Computed values

adlayer of dmbd on Al-terminated RuAl(100), 1.61 nm² cell, dmbd: 2,3-dimethylbutadiene by r2SCAN+rVV10//rev-vdW-DF2 (remark: not checked against measurements) → integral adsorption energy per adsorbate at 0.6 nm⁻² (negative if bound) -1.95 eV, integral adsorption energy per adsorbate at 1.2 nm⁻² (negative if bound) -1.99 eV, integral adsorption energy per adsorbate at 1.9 nm⁻² (negative if bound) -1.92 eV, integral adsorption energy per adsorbate at 2.5 nm⁻² (negative if bound) -1.82 eV
gold (Au) (Fm-3m), freestanding NW (wire axis ∥ [100], D = 1.07 nm), 21 atoms per repeat by PBEsol + non-self-consistent spin-orbit coupling on rescaled r2SCAN geometries → g(EF), electronic density of states per atom at the Fermi level 0.406 states/(eV atom)
clean platinum (111) surface, ordered monolayer of the thiol C4H10S (R-SH → RS* + ½ H2, R = butyl), 5 molecules per nm², 1 per cell by rev-vdW-DF2 (remark: not checked against measurements) → SAM formation energy per molecule vs the unfunctionalized surface and gas-phase precursor (negative if exothermic) -1.73 eV, reaction energy per unit area relative to the uncoated surface and gas-phase molecules (negative = favorable) -8.7 eV/nm², WF of the uncoated surface 5.99 eV
InGaZnO4 (amorphous, low density, 4.75 g/cm³), O atom (bonded to 3 In at 2.08 to 2.17 Å), defect-free, quenched sample 5 by LAK on r2SCAN geometries (remark: such values missed their lab check; a learned potential made the glass) → oxygen-17 quadrupolar coupling C_Q 3.44 MHz
cobalt disilicide (CoSi2) (Fm-3m), point defect Re_i by r2SCAN meta-GGA → defect relaxation volume (192-site supercell) 11.9 Å³, shortest defect–Si distance 2.46 Å, Bader net charge of the rhenium atom forming the defect -0.70 e
platinum dialuminide (PtAl2) (Fm-3m), point defect O_i, most stable site, O next to 2 Al and 1 Pt, O taken from O2 gas by r2SCAN meta-GGA (remark: not checked against measurements; a lower, broken-up form of the interstitial isn't counted) → dissolution energy neglecting zero-point vibrations -1.72 eV, E_sol (with ZPE) -1.69 eV
amorphous indium-zinc oxide (1:3 In:Zn), O atom (neighbours Zn at 1.92 Å (which has 3 O), Zn at 2.05 Å (4 O), Zn at 2.06 Å (4 O), In at 2.18 Å (5 O); 2.78 Å from the defect) at an O vacancy (charge +2; the missing O was bonded to 4 Zn; nearest metals Zn at 2.4 Å, Zn at 2.5 Å, Zn at 2.5 Å, Zn at 2.6 Å and Zn at 2.8 Å) by r2SCAN with a full core hole (remark: such values missed their lab check; a learned potential made the glass) → O K-edge XAS onset shift vs. the same atom in the defect-free structure 0.15 eV, O K-edge NEXAFS centroid shift referenced to the same atom without the defect -0.12 eV
gas-phase reaction Ni(MeCp)2 + H2O → Ni(MeCp)(OH) + MeCpH by PBE0-D3(BJ) (remark: not checked against measurements; the saddle lies below the separated products; the barrier from the reactants' complex may be much higher) → enthalpy of activation, ΔH‡, at T = 298 K for a single step, with separated reactants as the zero of enthalpy 89.3 kJ/mol, activation entropy at 298 K and 1 bar for a single step, relative to separated reactants -151 J/(mol K)